Simulation summary

Crystal	Symmetry	System	Theory	Result
cubic ordered Cs0.75K0.25Br	Im-3m	-	PBE	V/N 40.4 Å^3/atom
rhombohedral ordered InSe0.5S0.5	R3m	Te substituting for S, on 1 of 7 sublattice sites	PBE+D3(BJ)	lattice parameter a 3.983 Å; cell parameter along the c axis 24.96 Å; average nearest-neighbor distance at the 3-coordinate dopant site 2.825 Å; ΔV/V (per-atom volumes) 2.826 %